Simulation summary

formula  system  method  remark  q_IAO(Ga) in the ground state [e]
Al2O3 on the Ga-terminated (001) face of GaSb  Ga atom (bonded to 3 O at 1.97 to 2.15 Å and 2 Sb at 2.68 to 2.73 Å; 0.5 Å into the GaSb from the interface) in a stack  DFT-HSE06  one small model of the interface  0.59
SiO2 on the polar faces of GaN  Ga atom (bonded to 3 N at 1.87 to 1.89 Å; 3.1 Å from the defect's centre; 1.1 Å into the GaN from the interface at the Ga face (0001) of GaN) at an O vacancy with added F (charge +1; 1.0 Å into the amorphous SiO2 from the interface at the Ga face (0001) of GaN) in a stack  DFT-HSE06  one small model of the interface  0.96